DFT results

compound  case  functional  remark  diagonal component of the surface stress tensor along the 7.13 Å cell edge (tension positive) [N/m]  surface stress f_⊥ (perpendicular to the 7.13 Å cell edge, positive for tension) [N/m]  magnitude of the surface shear stress along the 7.13 Å cell edge [N/m]
unsupported (111) nanosheet comprising 4 cationic layers of c-HfO2 (Fm-3m)  clean surface, symmetry-constrained  r2SCAN+rVV10  not checked against measurements; keeps its phase only while its symmetry is held  6.19  6.18  0.01